DFT results

formula & symmetry & theory & mean Bader charge (Sc) [e] & mean Bader charge (Ru) [e] & mean Bader charge (Ga) [e] \\
\hline
cubic Ga3RuSc & Pm-3m & DFT-r2SCAN & 1.50 & -1.09 & -0.14 \\